Simulation summary

At the HSE06 on r2SCAN+rVV10 geometries level, rock salt ZnO with Mg on 58.3% of the cation sites (stress-free, one quasi-random Mg28Zn20O48 cell) (remark: this method missed its lab check) shows a theoretical energy band gap (counting any defect levels) of 4.3 eV. According to r2SCAN+rVV10, antipolar orthorhombic Hf₀.₅Zr₀.₅O₂ (Pbca) with 6.25 cat.% Y, 3.12 cat.% Ti and charge-compensating oxygen vacancies (1.56% of O sites) (stress-free, Zr₁₅Hf₁₄Y₂TiO₆₃ SQS supercell, one configuration) (remark: not checked against measurements) has a theoretical energy band gap (counting any defect levels) of 3.6 eV. According to HSE06 on r2SCAN+rVV10 geometries, monoclinic Hf₀.₅Zr₀.₅O₂, space group P21/c, doped with scandium (6.25% of cation sites) and containing 1.56% compensating oxygen vacancies (stress-free, Hf₁₅Zr₁₅Sc₂O₆₃ SQS supercell, one configuration) (remark: not checked against measurements) has a theoretical energy band gap (counting any defect levels) of 5.0 eV. At the HSE06 on r2SCAN+rVV10 geometries level, a (001) superlattice of rutile TiO2 and HfO2 (3 and 1 cation planes in turn, stress-free, space group Imma) (remark: not checked against measurements) shows a theoretical energy band gap of 3.7 eV. At the PBEsol level, the rutile modification of TiO₂ ((100) film strained 50% of the way to the lattice of RhO2, space group Pnn2) (remark: not checked against measurements) shows a theoretical energy band gap of 1.9 eV. At the HSE06 on r2SCAN+rVV10 geometries level, the 180° domain wall on (101̄0) in R3c LiNbO₃ (X-wall configuration, biaxial strain η = -1% in the plane perpendicular to the spontaneous polarization) (remark: not checked against measurements) shows a theoretical energy band gap (of a single domain, on the supercell's k-mesh) of 5.0 eV, a theoretical energy band gap (with the walls, on the supercell's k-mesh) of 4.2 eV, a ΔE_v (relative to single domain) of 0.19 eV and a conduction band offset relative to a single domain of -0.64 eV. At the DD-PBE0 on r2SCAN+rVV10 geometries level, the rutile modification of TiO₂ ((100) film strained 25% of the way to the lattice of RuO2, space group Pnnm) (remark: not checked against measurements; its symmetry isn't settled) shows a theoretical energy band gap of 3.0 eV. According to HSE06 on r2SCAN+rVV10 geometries, a heterobilayer with MoSe₂ on top of polar CuBiP₂Se₆ (2×2 top layer, 1×1 polar bottom layer strained to fit, its intrinsic dipole pointing to MoSe₂ above its Cu side) (remark: not checked against measurements) has a theoretical energy band gap of 1.9 eV. At the HSE06 on r2SCAN+rVV10 geometries level, non-polar orthorhombic (Pbcn) HfO2 with Ti on 6.25% of the cation sites (clamped to the polar phase's (001) plane at -2% biaxial strain, in its own lowest orientation, one quasi-random Hf30Ti2O64 cell) (remark: not checked against measurements) shows a theoretical energy band gap (counting any defect levels) of 5.3 eV. At the HSE06 on r2SCAN+rVV10 geometries level, Ti-doped tetragonal Hf₀.₅Zr₀.₅O₂ (P42/nmc) with 6.25% of the cation sites substituted (in-plane lattice fixed to the polar phase's (111) plane at -1% biaxial strain, most stable orientation of this phase, one Hf₁₅Zr₁₅Ti₂O₆₄ special quasirandom structure) (remark: not checked against measurements; the tetragonal cell is distorted, and is tetragonal only on average) shows a theoretical energy band gap (counting any defect levels) of 5.2 eV. According to HSE06 on r2SCAN+rVV10 geometries, gallium-doped Al₀.₆₇Sc₀.₃₃N, hexagonal BN-like polymorph with planarity enforced, 16.7% cation-site doping (in-plane lattice fixed to that of wurtzite (0001) at +2% biaxial strain, one Al₂₄Sc₁₆Ga₈N₄₈ special quasirandom structure) (remark: this method missed its lab check) has a theoretical energy band gap (counting any defect levels) of 2.7 eV. According to HSE06 on r2SCAN+rVV10 geometries, polar orthorhombic (Pca21) HfO2 ((001) film at +2% biaxial strain, uniform polarization reversal through the tetragonal structure) (remark: the tetragonal structure is no minimum here, so the path may pass by others) has a theoretical energy band gap (at the transition state) of 6.3 eV.